Simulation summary

| Formula | Symmetry | Functional | 400–700 nm absorption cross section per volume of a sphere in water in the small-particle limit [μm²/μm³] | 700–1350 nm absorption cross section per volume of a sphere in water in the small-particle limit [μm²/μm³] |
|---|---|---|---|---|
| La2Au3Ga4Ge | P-4m2 | r2SCAN | 15 | 5.4 |